Calculations on the Ca-Mg-Zn-In compound CaMgZn$_2$In [I$\bar{4}$m2] with PBEsol yield a K$_0$ of 51 GPa.